According to r2SCAN+rVV10, monoclinic thallium gallium selenide has an electron effective mass at 17° from the c axis of 0.29 m0, a me* at 17° from the (100) plane normal of 0.41 m0 and an electron m* (∥ b) of 0.42 m0.

At the r2SCAN+rVV10 level, triclinic C14H28N12O10 (P-1) shows an effective mass mn* for electrons 16° away from [111] of 2.3 m0, a me* at 15° from the (100) plane normal of 3.2 m0 and a me* at 25° from the (010) plane normal of 8.1 m0.

At the DFT (r2SCAN) level, rhombohedral Ca2NCl (calcium nitride chloride) (R-3m) shows an effective mass of electrons in the (001) plane of 0.60 m0 and a me* along c of 0.61 m0.

At the DFT (r2SCAN) level, K3Ca2TaO6 (C2/m) shows an effective mass mn* for electrons 5° away from [101] of 0.70 m0, an electron m* (∥ b) of 0.87 m0 and an effective mass of electrons in the [10−1] direction of 1.3 m0.

At the DFT (r2SCAN) level, triclinic BaNiPuS4 (P-1) shows an electron effective mass me* (4° off the b-axis) of 2.3 m0, an electron effective mass along a direction 7° from the reciprocal axis c* of 11 m0 and a me* at 7° from the (100) plane normal of 23 m0.

According to r2SCAN+rVV10, triclinic Li2AgPuCl8 (P-1) has an effective mass mn* for electrons 4° away from [1−10] of 3.8 m0 and an electron effective mass at 3° from the c axis of 4.5 m0.

According to DFT (r2SCAN), hexagonal Cs2Pt (caesium platinide) (P6_3/mmc) has an effective mass of electrons in the (001) plane of 1.0 m0 and a me* along c of 0.28 m0.

At the r2SCAN+rVV10 level, monoclinic C8H8OS2 (P2_1) shows an electron m* (∥ b) of 3.6 m0 and an electron effective mass at 2° from the c axis of 5.4 m0.

At the DFT (r2SCAN) level, monoclinic Ir3Si5 (P2_1/c) shows an electron m* (∥ b) of 1.9 m0, a me* (25° from [100]) of 2.8 m0 and an electron effective mass along a direction 25° from the reciprocal axis c* of 4.8 m0.

At the DFT (r2SCAN) level, trigonal Pa(SO4)2Cl (P-3m1) shows an effective mass of electrons in the (001) plane of 19 m0 and a me* along c of 2.1 m0.

According to r2SCAN+rVV10, triclinic C16H32N4O8S2 (P-1) has a me* (10° from [100]) of 22 m0.

According to r2SCAN+rVV10, monoclinic C6H5NO2S3 (P2_1/c) has an electron m* (∥ b) of 9.6 m0, a me* along c of 9.8 m0 and an electron effective mass m* parallel to the reciprocal axis a* of 32 m0.

At the r2SCAN+rVV10 level, KPuSe4 (P4/nbm) shows an effective mass of electrons in the (001) plane of 4.0 m0.

At the r2SCAN+U level, tetragonal LaMnO4 (I4_1/amd) shows an effective mass of electrons in the (001) plane of 12 m0 and a me* along c of 3.0 m0.

According to DFT (r2SCAN), hexagonal Al5C3N (P6_3/mmc) has an effective mass of electrons in the (001) plane of 0.30 m0 and a me* along c of 0.62 m0.

At the r2SCAN+rVV10 level, (NH4)2S2O8 (P21/c) shows a me* (6° from [100]) of 14 m0.

At the DFT (r2SCAN) level, monoclinic Ba3PbO4 (C2/m) shows an a-axis electron effective mass of 0.53 m0, an electron m* (∥ b) of 0.60 m0 and a me* along c of 48 m0.

At the r2SCAN+rVV10 level, triclinic C10H12O4 (P-1) shows a me* at 23° from the (100) plane normal of 0.72 m0, an effective mass mn* for electrons 6° away from [1−11] of 3.0 m0 and a me* at 26° from the (010) plane normal of 21 m0.

According to DFT (r2SCAN), rhombohedral RbIrS2 (R-3m) has an effective mass of electrons in the (001) plane of 0.36 m0 and a me* along c of 0.69 m0.

According to DFT (r2SCAN), triclinic SrCuO2(O2) (P-1) has an electron effective mass at 32° from the c axis of 1.7 m0 and a me* (30° from [100]) of 2.3 m0.

According to r2SCAN+rVV10, orthorhombic K2Ba3Br8 (Cmmm) has an a-axis electron effective mass of 2.2 m0, a me* along c of 3.2 m0 and an electron m* (∥ b) of 20 m0.

According to r2SCAN+rVV10, triclinic C32H16GeI2N8 (P-1) has an electron effective mass me* (12° off the b-axis) of 2.1 m0, a me* at 18° from the (100) plane normal of 6.4 m0 and an effective mass mn* for electrons 19° away from [1−11] of 14 m0.

At the r2SCAN+rVV10 level, orthorhombic Cs2BeSe2 (Cmmm) shows an a-axis electron effective mass of 0.45 m0, a me* along c of 0.52 m0 and an electron m* (∥ b) of 0.90 m0.

At the DFT (r2SCAN) level, tetragonal ZnGaAlS4 (I-4) shows an effective mass of electrons in the (001) plane of 0.29 m0 and a me* along c of 0.34 m0.

According to r2SCAN+rVV10, monoclinic CsKGeSe3 (C2/m) has an effective mass mn* for electrons 20° away from [101] of 0.76 m0, an electron m* (∥ b) of 0.80 m0 and an effective mass mn* for electrons 2° away from [10−1] of 2.3 m0.

At the r2SCAN+U+rVV10 level, TlGe2VBr8 (P-3) shows a me* along c of 28 m0.

According to DFT (r2SCAN), CaMgSi (P21/m) has an electron m* (∥ b) of 0.096 m0, an effective mass mn* for electrons 6° away from [10−1] of 0.87 m0 and a me* at 24° from the (100) plane normal of 1.0 m0.

According to DFT (r2SCAN), Cs3Ba(PO4)2 (C2/m) has an effective mass mn* for electrons 5° away from [101] of 0.67 m0, an effective mass mn* for electrons 10° away from [10−1] of 6.0 m0 and an electron m* (∥ b) of 9.5 m0.

At the r2SCAN+rVV10 level, monoclinic K2MgZn2Se4 (C2/m) shows an electron m* (∥ b) of 0.21 m0, a me* (7° from [100]) of 0.24 m0 and an electron effective mass along a direction 7° from the reciprocal axis c* of 0.27 m0.

According to DFT (r2SCAN), tetragonal BaCe2CoS5 (I4/mcm) has an effective mass of electrons in the (001) plane of 4.3 m0 and a me* along c of 2.2 m0.

According to DFT (r2SCAN), orthorhombic CsAuO2 (Cmcm) has a me* along c of 0.81 m0, an a-axis electron effective mass of 6.1 m0 and an electron m* (∥ b) of 29 m0.

According to r2SCAN+rVV10, monoclinic RbVCl6 (C2/m) has a me* (4° from [100]) of 2.0 m0, an electron m* (∥ b) of 2.6 m0 and an electron effective mass along a direction 4° from the reciprocal axis c* of 6.3 m0.